Computed values

Formula  Method  Absorption cross section per particle volume (C_abs/V) for a small sphere immersed in water, 400 to 700 nm [μm²/μm³]  Absorption cross section per particle volume (C_abs/V) for a small sphere immersed in water, 700 to 1350 nm [μm²/μm³]
half-Heusler MnIrSb  r²SCAN  12  11